[rev-vdW-DF2] Cr2PBr2I in Pmm2, spins alternating (010) planes: atomic volume = 24 Å^3/atom
[DFT (PBEsol)] ordered CuS0.5Te0.25Se0.25 in P-6m2: D_calc = 6.745 g cm⁻³, mean nearest-neighbor separation = 2.479 angstrom, a = 3.658 angstrom, mean first-shell distance at the Cu site = 2.541 angstrom